compound, symmetry, theory, result
cubic LiTaRuGe, F4̄3m, RPA@r2SCAN, ΔEf -0.43 eV/atom
Ba2LuAuO6, Fm-3m, hybrid DFT (HSE06), calculated E_gap 3.08 eV